DFT results

MgAg2SnSe4 (I-4)
functional: evGW0@r2SCAN
theoretical band gap: 1.3 eV

silver gallium selenide (AgGaSe2) (P-4m2)
functional: GW (G0W0 from r2SCAN)
theoretical band gap: 0.9 eV
expt.: AgGaSe2 (chalcopyrite, I-42d): band gap 1.83 eV (300 K)

divanadium hydride (V2H) (C222), on the lattice of Ta2H
functional: HSE06
theoretical band gap: 0.0 eV
expt.: unstrained VH0.5 (alloy): band gap 0 eV (a metal, no gap)

MnCd3O4 (Pmmm)
functional: PBEsol+SOC
remark: not the ground state
theoretical band gap: 0.0 eV

yttrium orthoaluminate (YAlO3) (P3m1), -3% biaxial strain in the (0001) plane
functional: SCAN
theoretical band gap: 3.8 eV

Ti2TaVGe2 (P-4m2)
functional: r²SCAN
theoretical band gap: 0.0 eV

ordered Mg0.5Cd0.5S (R3m), -0.75% biaxial strain in the (0001) plane
functional: HSE06
theoretical band gap: 3.0 eV

RbNaZn2P2 (P4mm)
functional: r²SCAN
theoretical band gap: 1.0 eV

Cs2AuAs (Cmcm), at 2 GPa
functional: r²SCAN
theoretical band gap: 0.9 eV

Mg2CuInS4 (I-42m)
functional: DD-r2SCANH
theoretical band gap: 2.9 eV

Mg2TaIn (P4/mmm), on the lattice of Mg2HfIn
functional: WC+SOC
theoretical band gap: 0.0 eV

CuBiSe2 (R3m)
functional: mBEEF
remark: doubtful: the gap is so narrow that the bands may be crossed or inverted
theoretical band gap: 0.1 eV

CsYHgBr6 (P312)
functional: evGW@r2SCAN
theoretical band gap: 5.1 eV

Bi2AsN (P4/mmm), on the lattice of Y2AsN
functional: HSE06
theoretical band gap: 0.0 eV

BeHg2ZnTe4 (R3m)
functional: PBEsol
remark: doubtful: the gap is so narrow that the bands may be crossed or inverted
theoretical band gap: 0.0 eV

YSc2GaN4 (Cmmm), -2.4% biaxial strain in the (001) plane
functional: r2SCANh
theoretical band gap: 1.4 eV